Compound	Symmetry	System	Method	Remark	Result	measured
Ti4O5	I4/m	-	a test of r²SCAN+U's magnetic order (no splitting calculated)	not an altermagnet	average altermagnetic spin splitting (HSE06) 0.000 eV	-
SiAs$_4$Te$_7$	P-3m1	-	r²SCAN+rVV10	-	density ρ 6.17 g/cc; E$_{hull}$ (compound itself excluded from the hull) 73 meV atom⁻¹; atomisation energy per atom 2.84 eV/atom	-
Li$_3$NaS$_2$	P-3m1	-	r²SCAN	-	density ρ 1.89 g/cc; E$_{hull}$ (compound itself excluded from the hull) 68 meV atom⁻¹; atomisation energy per atom 3.34 eV/atom	-
WNbInN$_4$	R3	-	r²SCAN	-	V/N 20 Å³ per atom	-
Fe6AlTi4O16(AsO4)	C2	-	r²SCAN+U	-	B$_0$ 122 GPa	-
Al$_2$Na$_2$K$_3$RbH$_{12}$	Pn-3m	-	r²SCAN	-	density ρ 1.96 g/cc; E$_{hull}$ (compound itself excluded from the hull) 2 meV atom⁻¹; atomisation energy per atom 2.37 eV/atom	-
Bi$_3$V	Cmce	-	r²SCAN+rVV10	-	maximum magnetic moment on an individual atom 2.40 Bohr magnetons; saturation magnetization 0.00 T; absolute value of the spin polarization at E$_F$ 0.00 %; energy of the lowest non-ferromagnetic order relative to the ferromagnetic state -162 meV per magnetic atom	-
Ga$_2$Mg$_2$O$_5$	C2/m	-	r²SCAN	-	V/N 10 Å³ per atom	-
TaSr$_2$P$_2$	Pnma	-	r²SCAN	-	net spin moment 0.0 μB per atom	-
titanium monosilicide (TiSi)	Pnma	NM calculation	r²SCAN	-	ΔE$_f$ -0.6 eV/atom	TiSi (orthorhombic, Pnma): formation enthalpy -39.2 kcal/mol, or -0.85 eV/atom
Bi$_2$YSbTe$_6$	P2$_1$/m	-	r²SCAN+rVV10	-	density ρ 6.68 g/cc; E$_{hull}$ (compound itself excluded from the hull) 13 meV atom⁻¹; atomisation energy per atom 3.30 eV/atom	-
Mn$_5$SiO$_{12}$ (100) surface	Cmmm	-	r²SCAN+U	-	surface formation energy 1.2 J m⁻²	-